First-principles data

Within PBEsol, AuGaSe₂ (101) in P4₂/m, No. 84 (t_film = 17.6 Å) is found to have an ionization energy of 5.90 eV. The (11-20) surface of delafossite ScAgO2 in R-3m (9.6 Å film) was studied in optB88-vdW, where its ionization energy equals 5.12 eV. Within PBEsol, the (001) surface of Ca4PbTe5 in I4/mmm (15.8 Å film) is found to have an ionization energy of 4.31 eV. Within HSE12, tetragonal YNbO₄ (001) in I4₁/a, No. 88 (t_film = 8.2 Å) is found to have an ionization energy of 8.68 eV. The (10-10) surface of Ca3N2 in R-3c (5.3 Å film) was studied in HSE06, where its ionization energy equals 2.71 eV. Within mTASK, a 2D slab of SnSSe in C2/m, No. 12 (layer count 2) is found to have an ionization energy of 6.51 eV. Within LDA, CdSn₄Se₅ (110) in I4/m, No. 87 (t_film = 13.2 Å) is found to have an ionization energy of 4.51 eV. Within HSE06+D3(BJ), a sheet of Cu2MoBr6 in R-3 (2 layers) is found to have an ionization energy of 6.63 eV. The (100) surface of AgCuAl2Se4 in I-42m (14.0 Å film) was studied in PBEsol, where its ionization energy equals 5.50 eV. Within HSEsol, CaH₂PbO₂Br₂ (010) in Cm, No. 8 (t_film = 5.8 Å) is found to have an ionization energy of 7.07 eV. The (11-20) surface of CuHfNS in R-3m (5.4 Å film) was studied in r2SCAN, where its ionization energy equals 4.95 eV. Within PBEsol, the (11-20) surface of SnGe3Se3Te in R3m (8.1 Å film) is found to have an ionization energy of 4.75 eV. The (001) surface of SrSeO3 in P21/m (18.7 Å film) was studied in WC, where its ionization energy equals 5.33 eV. Within r2SCAN, MgHg₂Zn₂Te₅ (100) in I4̄m2, No. 119 (t_film = 8.9 Å) is found to have an ionization energy of 5.27 eV. NaYTl₂Cl₆ (112̄0) in R3̄, No. 148 (t_film = 15.0 Å) was studied in PBEsol, where its ionization energy equals 6.78 eV. The (110) surface of MnSn4Te5 in I4 (6.9 Å film) was studied in HSE06 (remark: not the ground state), where its ionization energy equals 4.60 eV.